Q: What does r²SCAN give for a substitutional germanium impurity at the gallium site in Al2 Ga1 N4 Y1 [Pm, No. 6] (1 in every 4 substituted)?
A: The lattice constant a is 5.248 Å, the b lattice parameter is 3.297 Å, the cell parameter along the c axis is 5.769 Å, the average bond length at the dopant site (4 nearest neighbors) is 1.877 Å and the relative variation of the volume per atom is 0.423 %.

Task: estimate the r2SCAN+rVV10 result for Cu1 O3 Si1 [P21/m, No. 11] (remark: not the ground state).
Answer: lattice constant a 2.835 Å, b lattice parameter 8.549 Å and cell parameter along the c axis 4.608 Å